Computed values

Task: estimate the a mean-field microkinetic model on RPBE//rev-vdW-DF2 (worse than guessing on published processes) result for Mo thermal ALD on Mo(110) with Mo(CH2CHCHCH2)3 as the precursor and HCOOH as the co-reactant (doses: 10 Pa for 2 s then 100 Pa for 10 s, with 5 s purges) (remark: this model missed its lab check; the precursor already loosens a ligand as it lands; the model has no sink for the precursor's carbon, so any that stays limits growth; saturation is unsure, as dense layers rebuild the surface; no growth of Mo, with solid C favoured; that may be false, as this functional puts deposition too far uphill).
Answer: net GPC (Mo, 100 °C) 0.00 atoms/nm² and net GPC (Mo, 300 °C) 0.018 atoms/nm²

Q: What does r2SCAN+rVV10 give for NH3 adsorbed on H-terminated 4H-SiC(000-1), with one H on each top C atom (non-dissociative adsorption, θ = 1.02 nm⁻²)?
A: The Bader charge on the adsorbate (net, positive for electron loss) is 0.00 e and the ΔE_vac on adsorption is 0.03 eV.

Task: estimate the LAK on r2SCAN geometries result for GaAs (F-43m) with Te on 3.12% of the As sites (6.9×10²⁰ cm⁻³) (periodic array of neutral dopants, at the undoped r2SCAN lattice, no spin-orbit coupling) (remark: the same calculation in HSE06 missed its lab check).
Answer: computed bandgap shift upon doping, measured between the host-like band edges 0.017 eV

Q: What does LAK on r2SCAN geometries give for a Ga atom (bonded to 5 O; 3.55 Å from the defect) at interstitial H (charge -1; as H on metal; nearest metals Ga at 1.5 Å, Ga at 2.3 Å, Ga at 3.0 Å, Ga at 3.4 Å and Ga at 3.5 Å) in amorphous Ga2O3 (remark: such values missed their lab check; a learned potential made the glass; usually not the lowest form at this charge; includes a lasting rearrangement of the glass)?
A: The ⁷¹Ga quadrupolar coupling constant C_Q is 20.4 MHz.

Task: estimate the HSE06-D3(BJ)//r2SCAN+rVV10 result for the reaction O-H* + O-SiH2(NHtBu)* → (O)2SiH2* + tBuNH2 (later ligand exchange; following O-H* + SiH2(NHtBu)2 → O-SiH2(NHtBu)* + tBuNH2; the grafted Si is bonded to one O of the surface) on hydroxylated α-Al2O3(0001) with 15.3 bridging OH/nm² (in-plane supercell area 1.37 nm²) (remark: not checked against measurements).
Answer: E_rxn to the isolated products, best site sampled 0.52 eV

Task: estimate the PBEsol result for HfO2 in the polar orthorhombic phase (space group Pca2_1, No. 29) with uncompensated V_O on 1.56% of O sites ((001) film at +2% biaxial strain, Hf32O63 cell, uniform polarization reversal with the polar and spacer layers swapping roles) (remark: not checked against measurements).
Answer: barrier height for polarization switching 28.4 meV per formula unit, relative energy of the reversed state (initial state = 0, dopants not redistributed) 9.3 meV per formula unit and ½ΔP on switching, c-axis component 47.9 μC/cm²

Task: estimate the scalar-relativistic CCSD(T) result for an isolated pair of neutral Mn and Cs atoms (lowest electronic state found, head-on collision, by centre-of-mass energy) (remark: not checked against measurements; less sure, as one determinant describes the pair poorly).
Answer: minimum approach distance at an energy of 3 eV 2.205 Å and minimum approach distance at an energy of 10 eV 1.741 Å

Task: estimate the PBE0-D3(BJ)//ωB97X-D3(BJ) result for the gas-phase dissociative ionization e⁻ + CoCp(CO)(NH3) → CoCp(CO)⁺ + NH3 + 2 e⁻ (remark: not checked against measurements; a ground state's spin is unsure).
Answer: 0 K thermochemical limit for the reaction 7.79 eV

Q: What does transition-state theory on PBEsol with r2SCAN+rVV10's prefactor give for a single Cu adatom on monolayer MoS2 under 3% of biaxial tension (remark: the same calculation in r2SCAN+rVV10 missed its lab check on barriers)?
A: The per-path rate constant for hopping in the lowest-barrier direction at 25 °C is 1.4e+06 s⁻¹, the per-path rate constant for hopping in the lowest-barrier direction at 100 °C is 2.8e+07 s⁻¹, the per-path rate constant for hopping in the lowest-barrier direction at 250 °C is 8.2e+08 s⁻¹ and the per-path rate constant for hopping in the lowest-barrier direction at 400 °C is 5.3e+09 s⁻¹.

Q: What does optB88-vdW//r2SCAN+rVV10 give for the reaction O-H* + MoO2Cl2 → O-MoO2Cl* + HCl at a full inhibitor layer of 1,3-diisopropylimidazol-2-ylidene (bound by IiPr + H* → C9H17N2*; 0.7 per nm²) on amorphous SiO2 film surface with an areal OH density of 4.1/nm² (in-plane cell area 1.45 nm²) (remark: not checked against measurements; from a constrained structure, not a true saddle; one patch of a glass that a learned potential made; the slab has a lower form)?
A: The transition-state energy relative to the separated reactants is -0.64 eV and the transition-state energy relative to the adsorbed state is 0.87 eV.

Q: What does rev-vdW-DF2 give for the bond-breaking step that turns adsorbed CH3C(CH3)NCCHN into adsorbed CH3C(CH2)NCCHN plus hydrogen adatom on Al/Co-terminated CoAl(110) (remark: not checked against measurements)?
A: The ΔrE for separately adsorbed species is -0.21 eV.

Task: estimate the RPBE//r2SCAN+rVV10 result for an inhibitor layer of imidazole (bound by imidazole → C3H3N2* + ½ H2) on bare copper(111) (in-plane cell area 1.48 nm²) (remark: r2SCAN+rVV10 missed its lab check on layers' densities and losses).
Answer: reaction energy per additional molecule on increasing the coverage from 4 to 4.7 nm⁻² 0.76 eV, reaction energy per additional molecule on increasing the coverage from 4.7 to 5.4 nm⁻² 1.67 eV, reaction energy per additional molecule on increasing the coverage from 5.4 to 6.1 nm⁻² 1.72 eV and reaction energy per additional molecule on increasing the coverage from 6.1 to 6.7 nm⁻² 3.77 eV

Q: What does ωB97M-V/SMD//B3LYP-D4 with 12 explicit outer waters plus a DLPNO-CCSD(T) correction found without them give for the formation of [Zn(HO2)3(H2O)2]⁻ from [Zn(HO2)2(H2O)3] and HO2⁻ in aqueous solution with release of H2O (ligand, in any protonation state: peroxide) (remark: the same calculation in ωB97M-V/SMD missed its lab check; the method's mean absolute error on like measurements is 2.3 log units)?
A: The log10 of the stability constant at 25 °C is -0.6.

Task: estimate the HSE06 (partly with r2SCAN force constants) + T-matrix and Boltzmann transport result for interstitial Ti in diamond cubic Si (space group Fd-3m) (charge +1, 3 unpaired electrons, no free-carrier scattering, 1e20 defects/cm³) (remark: the same calculation in r2SCAN missed its lab check on dopants that give free carriers; leaves out scattering by the defect's spin or reorientation).
Answer: lattice thermal conductivity κL at room temperature with the defect modeled as a massless force-constant perturbation 121 W/mK

Task: estimate the PBEsol (partly with r2SCAN force constants) + T-matrix and Boltzmann transport result for hydrogen replacing nitrogen in wurtzite aluminium nitride (space group P63mc) (net charge -1 e, 1 unpaired e⁻, H relaxed off-site as in an interstitial-vacancy complex, free-carrier scattering not included, orientation-averaged) (remark: the same calculation in r2SCAN missed its lab check on dopants that give free carriers; the defect's scattering is probably a little low; leaves out scattering by the defect's spin or reorientation; the change in the bonds probably reaches beyond the atoms calculated; from a small supercell, whose images affect the defect strongly).
Answer: defect density threshold for 10% suppression of κph at room temperature 2.6e+18 cm^-3 and defect density threshold for 50% suppression of κph at room temperature 3.8e+19 cm^-3

Task: estimate the r2SCAN-D4//ωB97X-D3(BJ) result for gaseous HfCp2Me2 (name: bis(cyclopentadienyl)dimethylhafnium) (remark: not checked against measurements).
Answer: vertical ionization potential 8.04 eV and adiabatic ionization energy 7.66 eV

Task: estimate the r2SCAN ΔSCF result for a random atom in amorphous phase of In-Ga-Zn-O with 1:3:2 cation stoichiometry (undefected) (remark: not checked against measurements; a learned potential made the glass).
Answer: highest of 48 site-resolved oxygen 1s binding-energy shifts, with the oxygen mean in the defect-free film taken as zero 0.94 eV, 1-standard-deviation spread of the O 1s XPS chemical shift over 48 sites 0.42 eV, average O 1s BE shift for the 12 sites with 2 Ga and 1 Zn nearest neighbors (vs. the O mean in the defect-free film) 0.19 eV, average O 1s binding energy shift of the 6 O atoms coordinated by 3 Ga, with respect to the O average in the defect-free film 0.45 eV, average O 1s BE shift for the 3 sites with 2 In and 1 Ga nearest neighbors (vs. the O mean in the defect-free film) -0.52 eV and average O 1s BE shift for the 6 sites with 1 In and 2 Ga nearest neighbors (vs. the O mean in the defect-free film) 0.11 eV

Q: What does LAK on r2SCAN geometries give for an In atom (with a share of the trapped electrons; neighbours O at 2.11, 2.15 and 2.18 Å; nearest metal In at 2.84 Å; 1.31 Å from the defect) at an O vacancy (charge 0; the missing O was bonded to 3 In and 1 Zn; nearest metals In at 1.3 Å, In at 2.1 Å, Zn at 2.2 Å, In at 2.9 Å and Ga at 3.0 Å) in InGaZnO4 in the amorphous state (remark: such values missed their lab check, which had only other elements; a learned potential made the glass; the sign means little, as η is near 1)?
A: The QCC C_Q for In-115 is 169 MHz and the asymmetry parameter of the nuclear quadrupole interaction is 0.68.

Q: What does rev-vdW-DF2 give for COOH* → CO* + OH* on Ni/Si-terminated NiSi(111)?
A: The breaking C-O bond distance at the TS is 1.50 Å, the magnitude of the imaginary vibrational wavenumber at the saddle point, slab kept rigid is 75 cm-1, the Bader charge on the adsorbate in the transition state (net) is -0.84 e and the zero-point energy contribution to the forward activation barrier is -0.07 eV.

Task: estimate the LDA on r2SCAN+rVV10 geometries result for a vacuum-separated Hf0.5Zr0.5O2 (111) slab containing 5 cation planes and constructed from the non-centrosymmetric orthorhombic structure (space group Pca2_1) (polarization along the c axis, alternating Hf/Zr layers, OH⁻ added to the positive side and H⁺ to the negative side, 2 of each per 45 Å² surface cell) (remark: not checked against measurements).
Answer: parent-crystal ΔE vs. bulk monoclinic (P21/c) 43.3 meV per cation

Task: estimate the r2SCAN with semicore states result for a Ga atom (bonded to 4 O at 1.80 to 1.97 Å) in amorphous phase of In-Ga-Zn-O with 2:1:1 cation stoichiometry (quenched sample no. 2, free of defects) (remark: such values missed their lab check; a learned potential made the glass).
Answer: ⁷¹Ga quadrupolar coupling constant C_Q -30.2 MHz

Q: What does r2SCAN+rVV10//rev-vdW-DF2 give for the reaction Al(Me-amd)* → Al* + Me-amd* on Al-terminated θ-CuAl2(001) (Me-amd: N,N'-dimethylacetamidinate) (remark: this method puts whole depositions too far uphill)?
A: The ΔrE for separately adsorbed species is -0.28 eV.

Task: estimate the RPBE ΔSCF on r2SCAN+rVV10 geometries result for a C atom (bonded to 3 H and In; one of 3 alike) of intact adsorbed InMe3 on Ru(0001)-p(2×2)-O (θ = 1/4, hcp sites) (adsorption density 0.99 nm⁻²) (remark: its lab check passed, but had no case like this; at best metastable, as a reacted form is lower).
Answer: C 1s core-electron binding energy (CEBE) from EF on a scale anchored to one measured line 282.61 eV

Q: What does r2SCAN+rVV10//rev-vdW-DF2 give for C6H6 adsorbed on the Ir (211) facet (remark: the same calculation in rev-vdW-DF2 missed its lab check on binding energies)?
A: The G_ads (harmonic), 10 Pa, 200 °C is -1.82 eV, the G_ads (harmonic), 10 Pa, 300 °C is -1.55 eV and the G_ads (harmonic), 10 Pa, 400 °C is -1.28 eV.

Q: What does HSE06 give for InNi2Sc (space group Fm-3m) (after r2SCAN structural relaxation)?
A: The average Fermi velocity is 7.10 ×10⁵ m/s.

Task: estimate the scalar-relativistic Hartree-Fock result for a neutral C atom interacting with a neutral Sc atom in vacuum (lowest potential curve found, separated-atom asymptote set to zero) (remark: not checked against measurements).
Answer: interaction energy ΔE_int at 0.1 Å 9332.3 eV, interaction energy ΔE_int at 0.125 Å 6561.8 eV, interaction energy ΔE_int at 0.15 Å 4851.2 eV, interaction energy ΔE_int at 0.2 Å 2879.4 eV, interaction energy ΔE_int at 0.25 Å 1817.0 eV and interaction energy ΔE_int at 0.3 Å 1203.0 eV

Q: What does rev-vdW-DF2//r2SCAN+rVV10 give for methoxo(methyl)bis(methylcyclopentadienyl)hafnium adsorbed on amorphous TiO2 film surface with an areal OH density of 4.1/nm² (in-plane cell area 1.46 nm²) (remark: not checked against measurements; one patch of a glass that a learned potential made)?
A: The non-dissociative adsorption energy (negative if bound) is -1.32 eV.

Task: estimate the r2SCAN+rVV10 result for the reaction O-H* + Ti(OiPr)4 → O-Ti(OiPr)3* + iPrOH (first ligand exchange) on m-HfO2(-111) surface with mixed hydroxylation, 2.3 bridging and 2.3 terminal OH per nm² (in-plane supercell area 1.31 nm²) (remark: not checked against measurements; includes a rearrangement after desorption).
Answer: E_des of the gaseous product -0.26 eV

Task: estimate the ωB97M-V//r2SCAN+rVV10 with a CCSD(T) cluster correction result for the reaction SiHCl(g) + H* → SiH2Cl* (insertion in a surface bond) at a surface Ge atom next to Ge on H-covered Si(001)-2×1 (2.36 nm² cell) (remark: not checked against measurements).
Answer: energy of adsorption before reaction, with negative values for bound states -0.70 eV and overall reaction energy, from the separated reactants to the product -2.52 eV

Task: estimate the LAK on r2SCAN geometries result for a Ga atom (bonded to 4 O; 2.82 Å from the defect) at interstitial H (charge -1; as a hydroxyl; nearest metals Zn at 2.5 Å, Ga at 2.5 Å, In at 2.7 Å, Ga at 2.8 Å and Ga at 2.8 Å) in amorphous phase of In-Ga-Zn-O with 2:2:1 cation stoichiometry (remark: such values missed their lab check; a learned potential made the glass; metals trap two of the electrons, and in HSE06 such forms are almost never as stable as charge +1).
Answer: ⁷¹Ga quadrupolar coupling constant C_Q 20.5 MHz

Task: estimate the r2SCAN+rVV10 result for wurtzite AlN with In on 41.7% of the cation sites (stress-free, one quasi-random Al28In20N48 cell, single domain) (remark: not checked against measurements).
Answer: 33 component of the piezoelectric stress tensor e 1.29 C/m2, 31 component of the piezoelectric stress tensor e -0.60 C/m2, 15 component of the piezoelectric stress tensor e -0.40 C/m2 and effective e31 of a clamped film -1.02 C/m2

Q: What does LAK ΔSCF on r2SCAN geometries give for a metal with a share of the trapped electrons at interstitial H (charge -1; with two electrons trapped on metals) in a-GaZnO (Ga:Zn = 2:1) (remark: not checked against measurements; a learned potential made the glass; without the cell's charged background, about 0.2 eV higher per unit of positive charge; most sites include a lasting rearrangement of the glass; most sites are probably less stable than at charge +1)?
A: The Ga 2p BE shift vs. the defect-free film's Ga mean (average of 7 Ga sites) is -0.50 eV, the lowest shift in Ga 2p core-electron binding energy (ΔCEBE) among 7 gallium sites, measured from the gallium mean in the defect-free film is -0.81 eV and the highest Ga 2p core-level shift among 7 Ga sites, relative to the mean Ga 2p binding energy of the defect-free film is -0.20 eV.